Simulation summary

Calculations on AgBr$_6$CrNa$_2$ (R3) with r2SCAN+U+rVV10 shifted to the HSE06 gap yield a calculated optical absorption onset relative to E$_g$ of 0.23 eV, an E$_{onset}$ (direct absorption, α = 10/μm) of 2.64 eV, an α at 589 nm (direct transitions only) of 0.00 per μm and an ideal PCE at 0.5 μm absorber thickness (direct transitions only) of 10.8 %.

Calculations on C$_2$Mn$_2$Y (Fddd) with DFT-r2SCAN yield a plasma frequency of 2.00 eV, a square root of the mean-square Fermi velocity of 2.22 ×10⁵ m/s, a ρ$_0$ × λ of 29.8 ×10⁻¹⁶ Ω m², a minimum plasma frequency of 1.83 eV, a Drude plasma energy (maximum over directions) of 2.14 eV and a ρ$_{0λ}$ along the best axis of 27.5 ×10⁻¹⁶ Ω m².